DFT results

Compound	Symmetry	Method	Result
tetragonal Mg3LaSc2 intermetallic	P4/mmm	DFT-PBEsol	elastic constant C33 54.20 GPa; elastic constant C44 43.38 GPa; Poisson's ratio (Hill average) 0.280; longitudinal speed of sound in a polycrystal 4.730 km/s; transverse speed of sound in a polycrystal 2.614 km/s; elastic Debye temperature 297.1 K
trigonal titanium tin niobium selenide (TiSn2NbSe8)	P3m1	r²SCAN+D3(BJ)	elastic constant C33 36.48 GPa; elastic constant C44 10.59 GPa; Poisson's ratio (Hill average) 0.236
hexagonal titanium niobium aluminum carbide (TiNb2AlC2)	P63/mmc	HISS	elastic constant C33 378.7 GPa; elastic constant C44 169.6 GPa; Poisson's ratio (Hill average) 0.214; longitudinal speed of sound in a polycrystal 8.374 km/s; transverse speed of sound in a polycrystal 5.049 km/s; elastic Debye temperature 711.3 K
BaInTe2F	P4/mmm	DFT-r2SCAN	elastic constant C33 91.53 GPa; elastic constant C44 19.30 GPa; Poisson's ratio (Hill average) 0.299; longitudinal speed of sound in a polycrystal 3.600 km/s; transverse speed of sound in a polycrystal 1.929 km/s; elastic Debye temperature 206.0 K
Y3Ru2Au	P4/mmm	SG4	elastic constant C33 155.1 GPa; elastic constant C44 43.19 GPa; Poisson's ratio (Hill average) 0.324; longitudinal speed of sound in a polycrystal 4.331 km/s; transverse speed of sound in a polycrystal 2.212 km/s; elastic Debye temperature 271.7 K
tetragonal titanium iridium silicide (Ti2IrSi2)	P4/mbm	DFT-HSE06	elastic constant C33 297.8 GPa; elastic constant C44 135.1 GPa; Poisson's ratio (Hill average) 0.225; longitudinal speed of sound in a polycrystal 6.980 km/s; transverse speed of sound in a polycrystal 4.157 km/s; elastic Debye temperature 562.9 K
tetragonal lithium strontium gold oxide (LiSr2AuO4)	P4/mmm	DFT-PBEsol	elastic constant C33 163.7 GPa; elastic constant C44 38.20 GPa; Poisson's ratio (Hill average) 0.279; longitudinal speed of sound in a polycrystal 4.936 km/s; transverse speed of sound in a polycrystal 2.733 km/s; elastic Debye temperature 379.2 K
tetragonal Al4P3Bi	I-42m	DFT-PBEsol	elastic constant C33 106.0 GPa; elastic constant C44 50.24 GPa; Poisson's ratio (Hill average) 0.276; longitudinal speed of sound in a polycrystal 5.775 km/s; transverse speed of sound in a polycrystal 3.215 km/s; elastic Debye temperature 376.0 K